ωB97M-V//ωB97X-D3(BJ) gives gaseous CMe (name: methylcarbon) (remark: not checked against measurements) a first vertical ionization energy of 8.62 eV, an IE_ad of 8.34 eV, a vertical electron affinity (VEA) of 0.15 eV and a vertical detachment energy (VDE) of the anion of 0.62 eV. r2SCAN+rVV10 gives the reaction Sn(CF3COO)* + CF3COOH(g) → Sn(CF3COO)2* + H* (on O) at a top Sn atom (originally bonded to 5 O) on bare rutile SnO2(110) (1.29 nm² cell) (remark: not checked against measurements; a state may be metastable; sensitive to the slab's thickness) an energy of reaction for ligand uptake of -0.90 eV. ωB97M-V//ωB97X-D3(BJ) predicts that the gas-phase dissociative ionization e⁻ + CuI → Cu + I⁺ + 2 e⁻ (remark: not checked against measurements; includes a large, rough spin-orbit shift) has an E_th (thermochemical, 0 K) of 13.11 eV. RPBE gives adsorbed C₂H₄ on bare Ru(0001) (non-dissociative adsorption, θ = 0.99 nm⁻²) (remark: the same calculation in r2SCAN+rVV10 missed its lab check) an adsorption energy, defined as E(adsorbate/surface) − E(surface) − E(free adsorbate) of -0.60 eV. RPBE ΔSCF on r2SCAN+rVV10 geometries predicts that a surface Ti atom (bonded to 3 O, and to 2 F and Cl of the adsorbate; 1.2 Å above the adsorbate-free surface's top heavy atom) beside reacted ClF3 (split into Cl (on Ti), 2 × F (on Ti) and HF (with H from the slab, with no bond to the surface)) on TiN(111) slab capped by a complete O plane in place of the next N plane, with one O–H bond per three capping O atoms (adsorbed at a surface density of 1.08 × 10¹⁴ per cm²) (remark: its lab check passed, but had no case like this; an idealized termination; other products may be lower) has a Ti 2p3/2 relative binding energy (substrate line set to zero) of 1.82 eV. r2SCAN+rVV10 gives atomic F adsorbed on bare α-quartz SiO2(0001), closed by siloxane bridges (adsorbate surface density 0.70 × 10¹⁸ m⁻²) (remark: a bond of the surface opens) a surface distortion energy of 5.92 eV, an interaction energy (E_int) of the distorted fragments, adsorbate and surface of -8.03 eV, an E_ads,nl (nonlocal dispersion part of the adsorption energy) of 0.00 eV, a change in vibrational zero-point energy (ZPE) due to adsorption of 0.07 eV and a highest normal-mode wavenumber of the adsorbate in the harmonic approximation of 981 cm⁻¹. ωB97M-V/SMD//B3LYP-D4 gives the aqueous cleavage of the Si-Sn bond of SiH3-SnH3 (a cluster model of SiGeSn) by HF2⁻ (3 further explicit waters, etchant at 1 mol/L, associative path) (remark: this method missed its lab check; the change with temperature is unreliable) a ΔG‡ at 80 °C (maximum rise in G from the reactants or any prior minimum) of 68.3 kJ mol⁻¹ and a log10 of the Eyring rate constant per bond (s⁻¹) at 80 °C and 1 M etchant of 2.8. DD-PBE0 gives substitutional Cl at the O site in amorphous InGaZnO₄ quenched at 3 K/ps (original O-site coordination: Ga, Zn and In at 1.87, 2.06 and 2.12 Å, respectively) (remark: a learned potential made the glass; not checked against measurements; one site in one model) a (+/-) level's depth below the conduction band minimum of -0.36 eV. r2SCAN on r2SCAN+rVV10 geometries gives a surface Hf atom (bonded to 6 O, and to F of the adsorbate; 3.1 Å below the adsorbate-free surface's top heavy atom) beside intact adsorbed XeF2 on a-HfO₂ functionalized with OH at 6.7 groups/nm² (adsorbed at a surface density of 0.84 × 10¹⁴ per cm²) (remark: one small patch, and a learned potential made the glass; at best metastable, as a reacted form is lower) a ground-state Bader charge of Hf of 2.66 e and an atoms-in-molecules (AIM) charge on Hf with the core vacancy present and its charge counted of 2.81 e. r2SCAN meta-GGA predicts that Ca-substituted wurtzite ZnO (25% cation-site substitution) ((0001) thin film under -3% biaxial strain, one quasirandom Zn₃₆Ca₁₂O₄₈ supercell, monodomain state) (remark: the same calculation in r2SCAN+rVV10 missed its lab check) has a piezoelectric modulus d33,f of a laterally clamped film along the surface normal of 6.22 pm/V. scalar-relativistic r2SCAN predicts that an isolated pair of neutral Ca atoms (lowest electronic state found, the interaction energy over the bare nuclei's repulsion) (remark: not checked against measurements) has a screening function at an interatomic distance of 3 Å of 0.000122, a screening function at an interatomic distance of 3.25 Å of 3.03e-05, a screening function at an interatomic distance of 3.5 Å of -3.01e-05 and a screening function at an interatomic distance of 3.75 Å of -0.000129. ωB97M-V//ωB97X-D3(BJ) predicts that the Mo(CO)₂⁺ + CO + 2e⁻ channel in electron ionization of gas-phase Mo(CO)₃ (remark: not checked against measurements; unsure, as CCSD(T) disagrees) has an E_th (thermochemical, 0 K) of 8.99 eV. DD-RSH-CAM predicts that a substitutional As impurity at the Se site (AsSe) in cristobalite-like GeSe₂ (I4̄2d) (remark: this method missed its lab check on levels) has a zero-phonon line (ZPL) for hole capture at q = -1 of 1.58 eV, a relaxation energy for hole capture in charge state -1 of 0.28 eV, an average phonon energy for hole capture in charge state -1 of 30 meV, a HR factor S, lower limit (h⁺ capture, charge state -1) of 9.1, a classical hole capture barrier (q = -1) of 1.54 eV and a luminescence band maximum for radiative capture of a hole by the defect with charge -1 of 1.30 eV. r2SCAN meta-GGA predicts that Li-In co-doped h-BN-like ZnO (8.33% Li, 8.33% In of cation sites), constrained to be planar (relaxed lattice parameters and positions (zero stress), one Zn₄₀Li₄In₄O₄₈ SQS, no configurational averaging) (remark: not checked against measurements) has an energy referenced to the wurtzite polymorph of 72.7 meV per formula unit. r2SCAN + Boltzmann transport with a constant mean free path gives hcp Cd (geometry optimized at the r²SCAN level) (remark: this method missed its lab check; the mean Hall coefficient's sign depends on the scattering that is assumed) a weak-field ordinary Hall coefficient at 295 K with the magnetic field along the a axis of -0.082 ×10⁻¹⁰ m³/C, a 295 K low-field ordinary Hall coefficient (B along c, electrons negative, holes positive) of 4.60 ×10⁻¹⁰ m³/C and a direction-averaged ordinary low-field Hall coefficient R_H at 295 K (negative for electrons) of 1.48 ×10⁻¹⁰ m³/C. LAK ΔSCF on r2SCAN geometries predicts that a Zn atom (neighbours O at 2.01, 2.06, 2.06, 2.13 and 2.18 Å; nearest metal Ga at 2.99 Å) in a-In–Ga–Zn–O with cation ratio In:Ga:Zn = 1:1:2 (quenched, defect-free, sample ID 3) (remark: not checked against measurements; a learned potential made the glass) has a zinc 2p core-level binding energy minus its mean value in the film without defects of 0.20 eV.